r²SCAN with HSE06 band edges predicts that a vacant Li site in Li₇TaO₆ (lithium tantalum oxide) (space group #146) (at (0.02, 0.73, 0.56) on the 9b Wyckoff position) (remark: further charges may be stable) has a ZPL position for electron capture by a center of charge 0 of 4.64 eV, a lattice relaxation energy for electron capture by the 0 charge state of 1.39 eV, an average phonon energy ⟨ħω⟩ for electron trapping at a defect of charge 0 of 64 meV, a lower bound to the Huang-Rhys S factor for electron capture at a centre in charge state 0 of 21.7, a classical NMP barrier (e⁻ capture, initial charge state 0) of 1.89 eV and an Eem (radiative e⁻ capture, initial charge 0) of 3.25 eV.

r²SCAN with HSE06 band edges gives a Mg substitutional on Ga in Lu₃Ga₅O₁₂ garnet (16a site at (0, 0, 0)) (remark: further charges may be stable) a ZPL position for electron capture by a center of charge 0 of 4.18 eV, a lattice relaxation energy for electron capture by the 0 charge state of 1.19 eV, an average phonon energy ⟨ħω⟩ for electron trapping at a defect of charge 0 of 54 meV, a lower bound to the Huang-Rhys S factor for electron capture at a centre in charge state 0 of 22.1, a classical NMP barrier (e⁻ capture, initial charge state 0) of 1.87 eV and an Eem (radiative e⁻ capture, initial charge 0) of 2.99 eV.

r²SCAN with HSE06 band edges predicts that Cl on O's site in Nd(IO3)3 (space group P21/c) (site 4e at 0.33 0.59 0.88) (remark: further charges may be stable) has a zero-phonon line for hole capture in charge state -1 of 2.46 eV, a dFC (hole capture, initial charge state -1) of 1.12 eV, an emission maximum assuming radiative hole capture by a center of charge -1 of 1.33 eV and an emission bandwidth at 300 K for hole capture by a center of charge -1 of 0.63 eV.

r²SCAN+rVV10 with HSE06 band edges predicts that Cl on O's site in C9H6CrO3 (space group P21/m) (site 4f at 0.43 0.06 0.28) has a ZPL position for electron capture by a center of charge +1 of 2.55 eV, a lattice relaxation energy for electron capture by the +1 charge state of 0.78 eV, an average phonon energy ⟨ħω⟩ for electron trapping at a defect of charge +1 of 79 meV, a lower bound to the Huang-Rhys S factor for electron capture at a centre in charge state +1 of 9.8, a classical NMP barrier (e⁻ capture, initial charge state +1) of 1.02 eV and an Eem (radiative e⁻ capture, initial charge +1) of 1.78 eV.